{"compound": "Cs2PbSn2Te4", "space_group": "C2/m", "method": "r²SCAN", "electron effective mass [m_e]": 0.34}
{"compound": "Ga4Al3As7", "space_group": "Imm2", "system": "neutral Al interstitial, 28-atom cell", "method": "MS1", "remark": "doubtful", "net spin moment of the cell [μB]": 0.375, "largest spin moment on one atom [μB]": 0.050}
{"compound": "Mg2NF", "space_group": "I41/amd", "system": "(001) surface, 7.5 Å film", "method": "GGA-PBEsol", "share of 589 nm light that the free film absorbs [%]": 0.581, "share of 193 nm light that the free film absorbs [%]": 9.980}
{"compound": "Cu3AsS4", "space_group": "I-42m", "system": "Pb substituting for Cu (site 1 of 2), 1 in 15", "method": "GGA-PBEsol", "density of states within about 0.4 eV of the Fermi level [states/eV per atom]": 0.275}
{"compound": "Hg4SeTe3", "space_group": "Pmn21", "system": "Cl substituting for Se, 1 in 4", "method": "r²SCAN", "lattice constant a [Å]": 9.249, "lattice constant b [Å]": 8.002, "lattice constant c [Å]": 7.455, "mean distance from the doped site to its 4 nearest neighbours [Å]": 2.987, "change in volume per atom [%]": 1.418}
{"compound": "WMo2S5Te", "space_group": "Cm", "system": "sheet, 2 layers", "method": "r²SCAN", "remark": "doubtful", "electron affinity [eV]": 3.71}
{"compound": "Al8Co4Sc", "space_group": "I4/mmm", "system": "neutral Co-on-Al antisite defect (next to 6 Al and 4 Co), 26-atom cell, from the pure elements", "method": "GGA-PBEsol", "remark": "doubtful: it relaxed to a cell whose proportions differ from the given one's by over 8%", "formation energy [eV]": 0.47}
{"compound": "AgCl", "space_group": "P42/mnm", "system": "(100) surface, 3.5 Å film", "method": "LDA", "ionization potential [eV]": 5.83, "expt.": "AgCl (Fm-3m): ionisation energy = 7.55 eV (UPS)"}
{"compound": "Cu3NaS2Se2Zr", "space_group": "Cmm2", "method": "mBJ", "theoretical band gap [eV]": 2.19}
{"compound": "Ag2BaGaSn", "space_group": "P4/nmm", "system": "(100)-oriented surface, 7.1 Å film", "method": "r²SCAN", "surface energy [J/m2]": 0.71}
{"compound": "B4Ir3Zr", "space_group": "P6_3/m", "method": "HSE", "density of states within about 0.4 eV of the Fermi level [states/eV per atom]": 0.207}
{"compound": "Cl6CsInPb", "space_group": "P312", "method": "GGA-PBEsol", "lattice constant a [Å]": 7.124, "lattice constant c [Å]": 7.405}